Simulation summary

crystal	system	theory	remark	result
La-substituted m-phase ZrO2 (P21/c) with a La cation fraction of 6.25% and a compensating O-vacancy fraction of 1.56%	clamped to the polar phase's (001) plane at 0% biaxial strain, in its own lowest orientation, one quasi-random Zr30La2O63 cell	r²SCAN+rVV10	-	mean Bader charge of La 2.13 e; mean Bader charge of Zr 2.68 e; mean Bader charge of O -1.34 e
2H-MoS2 (P63/mmc) with P on 6.25% of the S sites (2.3×10²¹ cm⁻³)	bulk layered crystal, periodic array of neutral dopants, at the undoped r2SCAN+rVV10 lattice, no spin-orbit coupling	HSE06 on r²SCAN+rVV10 geometries	this method missed its lab check	optical effective mass of the holes 0.852 m_e; unscreened plasma energy 1.93 eV
dissociation of adsorbed CH3NH into adsorbed CH2NH and an adsorbed H atom on Si-terminated IrSi(011) (axes b < a < c)	-	harmonic transition-state theory on rev-vdW-DF2	this method missed its lab check on barriers	log10 of the forward rate constant in s⁻¹ (200 °C) 4.5; log10 of the forward rate constant in s⁻¹ (300 °C) 5.7; log10 of the forward rate constant in s⁻¹ (400 °C) 6.6; log10 of the backward rate constant in s⁻¹ (300 °C, per site at unit coverages) 10.3
dissociation of adsorbed C2H2 into 2 adsorbed CH on Ru/Si-terminated CsCl-type RuSi(110)	-	optB88-vdW//rev-vdW-DF2	the same calculation in rev-vdW-DF2 missed its lab check	activation barrier from the adsorbed reactant 1.21 eV; energy of the transition state relative to the gas-phase reactant -0.56 eV
gas-phase ion-pair formation e⁻ + SiBr(OMe)3 → SiBr(OMe)2⁻ + OCH3⁺ (rearranged) + e⁻	-	r²SCAN-D4//ωB97X-D3(BJ)	not checked against measurements	thermochemical threshold energy at 0 K 10.29 eV
(100) surface of HfF4	reaction Hf* + 4 F* + 2 H(Me2amd)(g) → Hf vacancy + HfF2(Me2amd)2(g) + 2 HF(g) (Me2amd = N,N'-dimethylacetamidinate) at a top Hf atom (originally bonded to 6 F), 1.52 nm² cell	ωB97M-V//r²SCAN+rVV10	r2SCAN+rVV10 missed its lab check on which materials etch	overall reaction energy per atom removed 4.21 eV
hydrogenated amorphous silicon carbonitride (SiCN:H) with 39% H (modelled as Si36N22C28H54)	one H2O molecule, at one cell's bottleneck, centred 2 Å from the nearest atom of the undisturbed glass, closest contact H to H 1.92 Å	PBE0-D3(BJ) on r²SCAN+rVV10 geometries	not checked against measurements; the glass is a bond-switching model; for the intact gas, which may also react with the glass	barrier to permeation (highest point of the easiest path through the glass, relative to the free gas) -0.14 eV; barrier to diffusion (highest point of the easiest path through the glass, relative to the lowest site) 0.30 eV
amorphous In-Ga-Zn oxide (In:Ga:Zn = 10:1:1)	O atom (neighbours In at 2.06 Å (which has 4 O), In at 2.20 Å (6 O), In at 2.20 Å (6 O), In at 2.42 Å (5 O); 2.83 Å from the defect) at an O vacancy (charge 0; the missing O was bonded to 2 In and 1 Ga; nearest metals Ga at 1.8 Å, In at 2.1 Å, In at 2.6 Å, In at 3.1 Å and In at 3.2 Å)	HSE06 on r²SCAN geometries	such values missed their lab check; a learned potential made the glass; it may ionize in a larger cell	quadrupole coupling C_Q of ¹⁷O -2.66 MHz; field-gradient asymmetry η 0.29